DFT results

1. Ru(0001) with 1 ML of H in fcc sites, surface Ru atom (bonded to 2 H and 9 Ru; level with the adsorbate-free surface's top heavy atom; one of 2 alike) beside reacted Mo(NMe2)4 (turned into C8H25MoN4 (with H from the slab, on Ru)), adsorbed at a surface density of 0.99 × 10¹⁴ per cm²: r2SCAN+rVV10 (remark: other products may be lower) shortest bond length Ru-H 1.84 Å, longest bond length Ru-H 1.89 Å, shortest bond length Ru-Ru 2.59 Å, longest bond length Ru-Ru 2.76 Å